La3CuZrS7 (space group P63)
functional: PET-OMat-S (machine-learned potential)
bulk modulus B: 52 GPa

Hf2TiO (space group Cc, #9)
functional: hybrid DFT (HSE06)
bulk modulus B: 160 GPa

CrGaB2O6 (space group R-3, #148)
functional: PET-OMat-S (machine-learned potential)
bulk modulus B: 179 GPa

Ga6N2P3Sb (space group Pm, #6)
functional: MACE-MPA-0 (machine-learned potential)
bulk modulus B: 68 GPa

HfSi6C3Ge4 (space group R3m)
functional: PET-MAD-S 1.6 (machine-learned potential)
bulk modulus B: 109 GPa

Bi3InS2Te4 (space group R3m, #160)
functional: PET-OMat-S+D3(BJ) (machine-learned potential)
bulk modulus B: 42 GPa

Ti4GaAlN2 (space group P-6m2, #187)
functional: PET-OMat-S (machine-learned potential)
bulk modulus B: 146 GPa

TaWIrPt5 (space group Amm2, #38), lattice fixed to that of TaWIrCo5
functional: DFT (PBEsol)
bulk modulus B: 860 GPa

Pt7AuSn (space group Imm2, #44)
functional: MACE-MPA-0 (machine-learned potential)
bulk modulus B: 204 GPa

Mn2Fe3Ni5 (space group P4/mmm, #123)
functional: MACE-MPA-0 (machine-learned potential)
bulk modulus B: 136 GPa

Pt2AgCu4 (space group R3m, #160)
functional: SevenNet-0 (machine-learned potential)
bulk modulus B: 158 GPa

Co4Mn3Fe (space group Im-3m)
functional: DFT (PBEsol)
bulk modulus B: 223 GPa

Sn6Cd2TeSe7 (space group I4/mmm)
functional: PET-OMAD-S (machine-learned potential)
bulk modulus B: 55 GPa

FePbTeO6 (space group P-31c)
functional: PET-OMat-S (machine-learned potential)
remark: doubtful: it relaxed to a cell whose proportions differ from the given one's by over 8%
bulk modulus B: 91 GPa

Ir3Cu (space group I4/mmm, #139)
functional: MACE-MPA-0 (machine-learned potential)
bulk modulus B: 315 GPa

Cd2Ti2SnO8 (space group C2/m, #12)
functional: SevenNet-0 (machine-learned potential)
remark: doubtful: the cell is unstable against strain in DFT
bulk modulus B: 125 GPa

CoGaAl (space group P42/mmc, #131)
functional: SevenNet-l3i5 (machine-learned potential)
bulk modulus B: 130 GPa

In4NPAs2 (space group P-4m2)
functional: BEEF-vdW
bulk modulus B: 58 GPa

MoPt5Cu4 (space group P4/mmm, #123)
functional: DFT (r2SCAN)
bulk modulus B: 224 GPa

MoIrCu4 (space group F-43m)
functional: hybrid DFT (HSE06)
bulk modulus B: 220 GPa

ScIn2AlN4 (space group P4/mmm, #123)
functional: SevenNet-l3i5 (machine-learned potential)
bulk modulus B: 187 GPa

MnGe4 (space group Fmmm)
functional: MACE-MPA-0 (machine-learned potential)
bulk modulus B: 72 GPa

Ta4AuC2Sb (space group P-6m2, #187)
functional: PET-MAD-S 1.6 (machine-learned potential)
bulk modulus B: 191 GPa

Hf2WTiO8 (space group C222, #21)
functional: PET-OMat-S (machine-learned potential)
bulk modulus B: 182 GPa